inverse trirutile Cr₂WO₆
functional: r2SCAN+U shifted to the HSE06 gap
refractive index at long wavelengths: 2.39
electronic permittivity: 5.70
refractive index at 589 nm: 2.51
birefringence at long wavelengths: 0.114
birefringence at 589 nm: 0.121
Abbe number: 15

Rb₂LiAlBr₆ [No. 164]
functional: r2SCAN+rVV10 shifted to the HSE06 gap
refractive index at long wavelengths: 1.79
electronic permittivity: 3.21
refractive index at 589 nm: 1.83
birefringence at long wavelengths: 0.003
birefringence at 589 nm: 0.004
Abbe number: 36

Dy₂Cu(SO₄)₂(TeO₃)₂ [No. 2]
functional: r2SCAN shifted to the HSE06 gap
refractive index at long wavelengths: 1.77
electronic permittivity: 3.15
refractive index at 589 nm: 1.79
birefringence at long wavelengths: 0.085
birefringence at 589 nm: 0.093
Abbe number: 56

Li₃Ca₂OsO₆ [No. 12]
functional: r2SCAN shifted to the HSE06 gap
refractive index at long wavelengths: 1.97
electronic permittivity: 3.88
refractive index at 589 nm: 2.03
birefringence at long wavelengths: 0.053
birefringence at 589 nm: 0.053
Abbe number: 18

Ca₂AcBiO₆ [No. 146]
functional: r2SCAN shifted to the HSE06 gap
refractive index at long wavelengths: 1.99
electronic permittivity: 3.95
refractive index at 589 nm: 2.05
birefringence at long wavelengths: 0.038
birefringence at 589 nm: 0.043
Abbe number: 19

Bi₂Te₂O₅(TeO₃)₂ [No. 14]
functional: r2SCAN shifted to the HSE06 gap + SOC
refractive index at long wavelengths: 2.25
electronic permittivity: 5.04
refractive index at 589 nm: 2.34
birefringence at long wavelengths: 0.068
birefringence at 589 nm: 0.083
Abbe number: 18
lab value: Bi2Te2O5(TeO3)2 (chekhovichite, P21): refractive index = 2.65 (at 589 nm, greatest principal value)

NaCuTiS₃ [No. 62]
functional: r2SCAN shifted to the HSE06 gap
refractive index at long wavelengths: 2.97
electronic permittivity: 8.82
refractive index at 589 nm: 3.67
birefringence at long wavelengths: 0.601
birefringence at 589 nm: 1.541
onset of direct absorption at 1 per μm: 1.12 eV

Am2ReO5 [I4/m]
functional: r2SCAN shifted to the HSE06 gap
refractive index at long wavelengths: 2.70
electronic permittivity: 7.27
refractive index at 589 nm: 3.45
birefringence at long wavelengths: 0.160
birefringence at 589 nm: 0.263
onset of direct absorption at 1 per μm: 1.85 eV

PbLa₂F₈ [No. 12]
functional: r2SCAN shifted to the HSE06 gap + SOC
refractive index at long wavelengths: 1.70
electronic permittivity: 2.90
refractive index at 589 nm: 1.72
birefringence at long wavelengths: 0.032
birefringence at 589 nm: 0.032
Abbe number: 54

K3Tl3NiBr8 [R-3m]
functional: r2SCAN+U+rVV10 shifted to the HSE06 gap
refractive index at long wavelengths: 1.84
electronic permittivity: 3.37
refractive index at 589 nm: 1.89
birefringence at long wavelengths: 0.055
birefringence at 589 nm: 0.064
Abbe number: 22

CuNbO₃ [No. 62]
functional: r2SCAN shifted to the HSE06 gap
refractive index at long wavelengths: 3.00
electronic permittivity: 9.02
refractive index at 589 nm: 3.34
birefringence at long wavelengths: 0.135
birefringence at 589 nm: 0.735
onset of direct absorption at 1 per μm: 1.47 eV

Ca(SCN)₂·4H₂O [No. 154]
functional: r2SCAN+rVV10 shifted to the HSE06 gap
refractive index at long wavelengths: 1.72
electronic permittivity: 2.94
refractive index at 589 nm: 1.75
birefringence at long wavelengths: 0.028
birefringence at 589 nm: 0.028
Abbe number: 31

LaMgReO6 [P312]
functional: r2SCAN shifted to the HSE06 gap
refractive index at long wavelengths: 2.21
electronic permittivity: 4.90
refractive index at 589 nm: 2.33
birefringence at long wavelengths: 0.023
birefringence at 589 nm: 0.034
Abbe number: 14

C₁₂H₂₈Cs₂MgN₁₂O₂₂ [No. 2]
functional: r2SCAN+rVV10 shifted to the HSE06 gap
refractive index at long wavelengths: 1.63
electronic permittivity: 2.65
refractive index at 589 nm: 1.65
birefringence at long wavelengths: 0.267
birefringence at 589 nm: 0.287
Abbe number: 44

ordered Ba₀.₅Ca₀.₅O [No. 62]
functional: r2SCAN shifted to the HSE06 gap
refractive index at long wavelengths: 1.90
electronic permittivity: 3.61
refractive index at 589 nm: 1.94
birefringence at long wavelengths: 0.029
birefringence at 589 nm: 0.032
Abbe number: 34

RbKPtS₂ [No. 44]
functional: r2SCAN+rVV10 shifted to the HSE06 gap
refractive index at long wavelengths: 2.26
electronic permittivity: 5.09
refractive index at 589 nm: 2.39
birefringence at long wavelengths: 0.567
birefringence at 589 nm: 0.706
onset of direct absorption at 1 per μm: 3.13 eV

Rb3MgH5 [I4/mcm]
functional: r2SCAN shifted to the HSE06 gap
refractive index at long wavelengths: 1.63
electronic permittivity: 2.65
refractive index at 589 nm: 1.67
birefringence at long wavelengths: 0.009
birefringence at 589 nm: 0.012
Abbe number: 22

Na₂NpVO₆ [No. 12]
functional: r2SCAN shifted to the HSE06 gap
refractive index at long wavelengths: 2.28
electronic permittivity: 5.21
refractive index at 589 nm: 2.44
birefringence at long wavelengths: 0.132
birefringence at 589 nm: 0.161
onset of direct absorption at 1 per μm: 2.73 eV

Ca₄Bi₆O₁₃ [No. 38]
functional: r2SCAN shifted to the HSE06 gap
refractive index at long wavelengths: 2.22
electronic permittivity: 4.92
refractive index at 589 nm: 2.32
birefringence at long wavelengths: 0.124
birefringence at 589 nm: 0.163
Abbe number: 14

Li₂PbGeBr₆ [No. 146]
functional: r2SCAN+rVV10 shifted to the HSE06 gap
refractive index at long wavelengths: 2.14
electronic permittivity: 4.60
refractive index at 589 nm: 2.25
birefringence at long wavelengths: 0.020
birefringence at 589 nm: 0.025
Abbe number: 14

Mg₂AlTaN₄ [No. 31]
functional: r2SCAN shifted to the HSE06 gap
refractive index at long wavelengths: 2.17
electronic permittivity: 4.72
refractive index at 589 nm: 2.23
birefringence at long wavelengths: 0.066
birefringence at 589 nm: 0.076
Abbe number: 29

Rb₂SiBr₆ [No. 225]
functional: r2SCAN+rVV10 shifted to the HSE06 gap
refractive index at long wavelengths: 1.87
electronic permittivity: 3.49
refractive index at 589 nm: 1.92
onset of direct absorption at 1 per μm: 3.17 eV
theoretical onset above band gap: 0.66 eV
onset of direct absorption at 10 per μm: 6.35 eV

K₂TcI₂Br₄ [No. 12]
functional: r2SCAN+rVV10 shifted to the HSE06 gap
refractive index at long wavelengths: 2.19
electronic permittivity: 4.77
refractive index at 589 nm: 2.52
birefringence at long wavelengths: 0.169
birefringence at 589 nm: 0.354
onset of direct absorption at 1 per μm: 2.41 eV

Tb5O4(SeO3)2Cl3 [C2/m]
functional: r2SCAN shifted to the HSE06 gap
refractive index at long wavelengths: 1.90
electronic permittivity: 3.59
refractive index at 589 nm: 1.93
birefringence at long wavelengths: 0.100
birefringence at 589 nm: 0.107
Abbe number: 43